Simulation summary

A surface Si atom (bonded to 3 N, and to C of the adsorbate; 0.4 Å above the adsorbate-free surface's top heavy atom) beside intact adsorbed acetic acid on pristine (10-10) facet of β-phase Si3N4 (surface coverage 0.76 nm⁻²) was studied in HSE06 ΔSCF on r2SCAN+rVV10 geometries (remark: its lab check passed, but had no case like this; at best metastable, as a reacted form is lower; a bond of the surface opens), where its Si 2p3/2 core ionization energy (relative to the vacuum level of the surface with no adsorbate, calibrated using one experimental peak) equals 107.12 eV and its Si 2p3/2 BE shift from the substrate signal equals -0.31 eV.

Within r2SCAN on HSE06 geometries, the point defect Ca_i in Si (charge 0, spin 1, about C3v symmetry, nucleus: Si with 4 Si at 2.31 to 2.49 Å and 1 Ca at 2.56 Å, 2.56 Å from the atom with the most spin, mean of 3 alike) (remark: probably depends on the cell's size; the isotropic part lacks core polarization) is found to have a ²⁹Si isotropic hf coupling (Axx + Ayy + Azz)/3 of -41.0 MHz and an axial spin-dipolar term b of the ²⁹Si A-tensor (A∥ = a_iso + 2b) of -1.19 MHz.

A Zn atom (bonded to 5 O; 3.54 Å from the defect) at an O vacancy holding one H (charge +1; as H on metal; the missing O was bonded to 1 In and 2 Ga; nearest metals Ga at 1.7 Å, Ga at 2.1 Å, In at 2.5 Å, Ga at 3.0 Å and Zn at 3.6 Å) in amorphous In-Ga-Zn-O (In:Ga:Zn = 3:2:1) was studied in HSE06 on r2SCAN geometries (remark: such values missed their lab check; a learned potential made the glass), where its ⁶⁷Zn quadrupolar coupling constant C_Q equals 26.1 MHz.

the protonolysis reaction RhCl3F3(g) + HCl(g) → RhCl4F2(g) + HF(g) was studied in r2SCAN-D4//ωB97X-D3(BJ) (remark: the same calculation in ωB97M-V missed its lab check on transition metals' reaction enthalpies; a ground state's spin is unsure; a species has a lower, rearranged form), where its 298 K reaction enthalpy equals -22.3 kJ/mol.

the gas-phase reaction Ru(C2H5)Cp(CO)2 + Si(OH)3(Si(OH)3) → Ru(Si(OH)3)(C2H5)(CO)2 + Si(OH)3(cyclo[CHCHCHCHCH]) (second reactant: a molecular model of an oxygen vacancy, which is an Si-Si bond; surface modeled: silica) was studied in r2SCAN-D4//ωB97X-D3(BJ) (ωB97X-V for some structures) (remark: not checked against measurements), where its 298 K reaction enthalpy equals 66.2 kJ/mol.

The reaction Cl(g) → Cl(surface) on initially clean diamond(100)-(2×1) with symmetric dimers after adsorption of 4.0 Cl atoms per nm² (1.01 nm^2 surface supercell) was studied in rev-vdW-DF2//r2SCAN+rVV10 (remark: r2SCAN+rVV10 missed its lab check on metals; r2SCAN+rVV10's magnetism here may be an artefact), where its mean ΔE_rxn from zero up to this coverage equals -3.55 eV.

Within ωB97M-V/C-PCM//B3LYP-D4, Si-O bond rupture in Si(OH)3-OH induced by OH⁻ in aqueous solution (without additional explicit water molecules, etchant 1 mol L⁻¹, associative route) (remark: this method missed its lab check; with so few waters the separated reactants lie too high, so the etchant seems too reactive) is found to have a Gibbs free energy of association of the separated reactants into the reactant complex at 25 °C of -70.6 kJ/mol, a ΔG‡(TS1) vs. separated reactants (Si–O formation, 25 °C) of -19.3 kJ/mol, a Gibbs free energy of the intermediate (adduct) relative to the separated reactants at 25 °C of -56.9 kJ/mol, a ΔG_TS2 relative to the free reactants (Si-O breaking, T = 25 °C) of -20.3 kJ/mol and a G(product complex) − G(separated reactants) at 25 °C of -71.5 kJ/mol.

Within RPBE, an O vacancy near the interface of nitrided SiO2 on the polar faces of 4H-SiC (2.1 Å into the amorphous SiO2 from interface 1, the Si face, (0001), of 4H-SiC against nitrided SiO2, total charge 0, reaction: Si-Si + HF → Si-F + H-Si) (remark: one path at one site in one model; an end point may not be fully relaxed; not checked against measurements) is found to have a barrier for the forward reaction of 0.96 eV, a backward barrier of 2.87 eV and an energy change of the reaction (products minus reactants) of -1.92 eV.

Within transition-state theory on HSE06-D3(BJ)//r2SCAN+rVV10 with a CCSD(T) cluster correction, the etch step (*O)3Si(OH) + H2O(g) + H2O(g) → (*O)2Si(OH)2 + *OH + H2O(g) (H2O breaking the Si-O back bond, with a second H2O as the proton's relay) on α-quartz SiO2(10-10) at 7.6 vicinal silanol groups/nm² (supercell cross-section 1.31 nm²) (remark: r2SCAN+rVV10 missed its lab check on barriers; a lower path may exist; the products lie above the transition state) is found to have a base-10 logarithm of the first-order rate constant in s⁻¹ for reaction of the adsorbed reactant at 25 °C of -30.3, a base-10 logarithm of the first-order rate constant in s⁻¹ for reaction of the adsorbed reactant at 250 °C of -12.0 and a base-10 logarithm of the first-order rate constant in s⁻¹ for reaction of the adsorbed reactant at 600 °C of -2.2.

An In atom (bonded to 6 O; 3.39 Å from the defect) at interstitial H (charge -1; as H on metal; nearest metals Zn at 1.7 Å, In at 1.9 Å, In at 2.3 Å, In at 3.1 Å and In at 3.4 Å) in amorphous ternary oxide containing indium and zinc in a mole ratio of 5 to 1 was studied in LAK on r2SCAN geometries (remark: such values missed their lab check, which had only other elements; a learned potential made the glass; usually not the lowest form at this charge), where its QCC C_Q for In-115 equals -265 MHz.

The point defect Pt_N in Mo1 N1 (Pnma) (chemical potentials bounded by the elemental phases or spontaneous vacancy formation, competing compounds not considered) was studied in DFT (r2SCAN) (remark: not checked against measurements; the perfect host can distort, which makes this less sure), where its heat of solution of bulk platinum at the Mo-rich limit equals 5.12 eV and its heat of solution of bulk platinum at the N-rich limit equals 6.14 eV.

Within PBEsol + non-self-consistent spin-orbit coupling on rescaled r2SCAN geometries, an isolated [100] wire in vacuum, 0.61 nm in diameter, of Rh1 Si1 (Pnma) (wire stoichiometry Rh6Si6, 12 atoms in the 1D unit cell, temperature 300 K, axial current flow) (remark: not checked against measurements; functionals differ widely on its moments) is found to have a conductance in the ballistic limit (Fermi energy shifted by -0.2 eV) of 2.23 G₀, a conductance in the ballistic limit (Fermi energy shifted by -0.1 eV) of 1.34 G₀, a conductance in the ballistic limit (Fermi energy shifted by +0.1 eV) of 2.01 G₀ and a conductance in the ballistic limit (Fermi energy shifted by +0.2 eV) of 2.06 G₀.

Within harmonic transition-state theory on optB88-vdW//rev-vdW-DF2, the reaction CH3CH2I* → C2H5* + I* on Ru(0001) precovered with 2.9 TMM per nm² (1.02 nm² cell, tmm: trimethylenemethane) (remark: the same calculation in rev-vdW-DF2 missed its lab check on clean surfaces' barriers) is found to have a log10 of the rate constant of the forward reaction in s⁻¹ at 200 °C of 0.1, a log10 of the rate constant of the forward reaction in s⁻¹ at 300 °C of 2.1, a log10 of the rate constant of the forward reaction in s⁻¹ at 400 °C of 3.5, a log10 of the reverse rate constant in s⁻¹ at 300 °C, per site at unit coverages of -7.8 and a base-10 logarithm of the reaction probability per incident gas molecule at 300 °C, if not blocked by the layer of -10.4.

Within TASK on r2SCAN+rVV10 geometries, a short-circuited metal-ferroelectric-metal capacitor with (001)-oriented Pca21 Hf0.5Zr0.5O2 and RuAl(110) electrodes (8 cation planes thick, ordered alloy, CsCl-type RuAl strained to fit the film, abrupt single-domain model, polarization counted from cubic fluorite, with 1 O removed for each outermost cation at its top interface, polarized away from the top interface) (remark: not checked against measurements) is found to have a change in conduction band offset at the top electrode relative to the stoichiometric interface of -0.14 eV.

Within r2SCAN ΔSCF, Al on Ga's site next to Ti on Ga's site in beta-Ga2O3 (C2/m) (charge +1, on the Ga site with 6 O at 1.94 to 2.07 Å, atom: Al with 6 O at 1.87 to 2.01 Å, part of the defect) (remark: such values missed their lab check, which had only other elements) is found to have an Al 2p core-level binding energy shift relative to substitutional Al on the Ga site in charge state 0 of 0.50 eV, an initial-state contribution to the Al 2p core-level shift relative to substitutional Al on the Ga site in charge state 0 of 0.52 eV and a core-hole screening contribution to the Al 2p binding-energy shift with respect to substitutional Al_Ga with charge 0 of -0.02 eV.

Dissolved Cu in Ag (Fm-3m) was studied in RPBE on r2SCAN geometries (remark: the same calculation in r2SCAN missed its lab check on differences between solutes), where its equilibrium activation enthalpy of vacancy-assisted diffusion, with its most stable site as the zero of energy equals 1.18 eV.